Simulation summary

At the PET-MAD-S 1.6 (machine-learned potential) level, Ag₃AuCu₂Sn₂ (No. 6) (-1.5% biaxial strain in the (010) plane) shows an energy difference ΔE with respect to the unstrained lattice of 2.138 meV per atom and a mean in-plane stress (negative in compression) of -1.270 GPa.

According to PET-MAD-S 1.6 (machine-learned potential), a sheet of SnPtSe4 (-2% biaxial strain in its plane) has an energy difference ΔE with respect to the unstrained lattice of 9.248 meV per atom and an avg. in-plane σ2D (tension > 0) of -1.830 N/m.

At the PET-OMat-S (machine-learned potential) level, ordered Si₁.₅Ge₀.₅C (No. 44) (-4.5% biaxial strain in the (001) plane) shows an energy difference ΔE with respect to the unstrained lattice of 46.08 meV per atom and a mean in-plane stress (negative in compression) of -12.81 GPa.

At the DFT-PBE level, InAlAsP (No. 25) (+2% uniaxial strain along [100], other dimensions held) shows an energy difference ΔE with respect to the unstrained lattice of 3.520 meV per atom and a uniaxial stress σ (positive in tension) of 2.257 GPa.

According to GFN1-xTB (tight binding), GaAl₆P₇ (No. 160) (+3% uniaxial strain along [1-100]) has an energy difference ΔE with respect to the unstrained lattice of 5.919 meV per atom and a uniaxial stress σ (positive in tension) of 2.940 GPa.

At the DFT-PBE level, a two-dimensional (2D) nanosheet of ZnIn₂S₄ (-3% uniaxial strain along a shortest lattice vector) shows an energy difference ΔE with respect to the unstrained lattice of 4.340 meV per atom and an in-plane uniaxial stress (+ tensile, − compressive) of -2.673 N/m.

At the PET-OMat-S (machine-learned potential) level, W₃Mo₃Co₇ (No. 160) (+3% uniaxial strain along [0001]) shows an energy difference ΔE with respect to the unstrained lattice of 13.04 meV per atom and a uniaxial stress σ (positive in tension) of 10.62 GPa.

At the DFT-PBEsol level, zircon-type YVO₄ (+1.5% uniaxial strain along [110]) shows an energy difference ΔE with respect to the unstrained lattice of 0.506 meV per atom and a uniaxial stress σ (positive in tension) of 0.911 GPa.

At the PET-MAD-S 1.6 (machine-learned potential) level, HfSnO4 (Cmmm) (+3% uniaxial strain along [100]) shows an energy difference ΔE with respect to the unstrained lattice of 11.26 meV per atom and a uniaxial stress σ (positive in tension) of 9.558 GPa.

At the PET-MAD-S 1.6 (machine-learned potential) level, HgZn2S3 (P3m1) (+1% biaxial strain in the (0001) plane, other dimensions held) shows an energy difference ΔE with respect to the unstrained lattice of 1.980 meV per atom and a mean in-plane stress (negative in compression) of 1.423 GPa.

At the PET-MAD-S 1.6 (machine-learned potential) level, B4 ZnO (+3% biaxial strain in the (0001) plane, other dimensions held) shows an energy difference ΔE with respect to the unstrained lattice of 21.31 meV per atom and a mean in-plane stress (negative in compression) of 9.060 GPa.

According to MACE-MPA-0 (machine-learned potential), La₂AuCuSe₄ (No. 28) (-2.4% biaxial strain in the (001) plane) has an energy difference ΔE with respect to the unstrained lattice of 6.567 meV per atom and a mean in-plane stress (negative in compression) of -1.745 GPa.